Compound, Space group, Functional, Result, experiment
thallium copper oxide (TlCu₃O₂), P-3m1, HSE06, volume 17.9 Å³/atom, -
monazite-type BiPO₄, P2₁/c, PBEsol, density 6.84 g/cm³, BiPO4 (P21/m): density = 6.323 g/cm³
hafnium nickel arsenide (HfNiAs), Pnma, PBE, density 11.31 g/cm³; energy above competing phases -19 meV/atom; cohesive energy 5.50 eV/atom; states at Fermi level 0.48 per eV per atom, -
technetium platinum boride (Tc₅Pt₄B₃), P3m1, r²SCAN, formation energy -0.20 eV/atom, -